First-principles data

Task: estimate the HSE06 ΔSCF on r2SCAN+rVV10 geometries result for a surface Hf atom (bonded to 6 O, and to Si of the adsorbate; 1.8 Å below the adsorbate-free surface's top heavy atom) beside intact adsorbed SiF2 on hydroxylated monoclinic HfO2(-111), with 2.3 terminal OH and 2.3 bridging OH per nm² (coverage 0.76 per nm²) (remark: its lab check passed, but had no case like this; less sure for a transition metal in a compound).
Answer: core-level Hf 4f7/2 binding-energy shift (relative to the substrate's own line) -0.15 eV